Computed values

formula; space group; system; functional; remark; result
ordered MoSe1.5Te0.5; -; two-dimensional (2D) nanosheet; hybrid DFT (HSE06); -; "lattice constant a 3.338 Å; unit-cell edge length b 5.771 Å; vertical height h between the lowest and highest atoms 3.508 Å"
Ru-Rh-Pt compound RuRh2Pt; P4mm, #99; (1 1 0)-oriented surface, 7.6 Å film; DFT-PBEsol; -; surface formation energy 2.82 J/m^2
palladium selenide (Pd3Se2); Cmcm, #63; (1 0 0)-oriented surface, 7.1 Å film; DFT (r2SCAN); -; "⟨d_NN⟩ 2.470 Å; vertical distance between the film's topmost and bottommost nuclei 5.796 Å; separation of the closest pair of atoms 2.449 Å"
strontium cobalt rhenium oxide (Sr2CoReO6); P21/c, #14; (0 1 0)-oriented surface, 5.5 Å film; HISS; not the ground state; calculated band gap E_g 3.01 eV
SnPo; F-43m; (110) surface, 7.6 Å film; DFT (r2SCAN); -; ionization energy 4.49 eV
ordered Hg0.2Zn0.8S0.2Se0.8; R3m, #160; phosphorus-for-selenium substitution (P(Se)) (site 1 of 4), 1 in 12; DFT (r2SCAN); -; "lattice constant a 3.998 Å; c 49.97 Å; average bond length at the dopant site (4 nearest neighbors) 2.305 Å; relative change in mean atomic volume -1.018 %"
Sr4LiB3N6; Im-3m, #229; neutral boron-site vacancy (V(B)), 28-atom cell; DFT (r2SCAN); -; "avg. 1NN radial relaxation around the defect (+ outward, − inward) -0.820 Å; maximum host-atom displacement 0.938 Å"
NaBa3SbO6; R-3c; neutral Na-on-Sb antisite, 44-atom cell; DFT (r2SCAN); -; "avg. 1NN radial relaxation around the defect (+ outward, − inward) 0.226 Å; maximum host-atom displacement 0.276 Å"
Mg-Rh-Zn compound Mg3Rh2Zn4; C2/m, #12; -; DFT (r2SCAN); -; "lattice constant a 8.985 Å; unit-cell edge length b 3.874 Å; c 8.299 Å; calculated density 6.707 g/cm³; ⟨d_NN⟩ 2.653 Å; lattice parameter β (conventional cell) 112.2 degrees"
TiMo3Se8; P-6m2; As substituting for Se (site 2 of 4), 1 in 24; r2SCAN+D3(BJ); -; DOS within ~0.4 eV of E_F 0.258 states/eV per atom
Ba-Ga compound BaGa4; I4/mmm, #139; (1 0 0)-oriented surface, 6.8 Å film; hybrid DFT (HSE06); -; calculated band gap E_g 0.00 eV
Mg-Pd-Al compound Mg4PdAl; I422, #97; (1 0 0)-oriented surface, 16.8 Å film; DFT (r2SCAN); -; vacuum work function 3.55 eV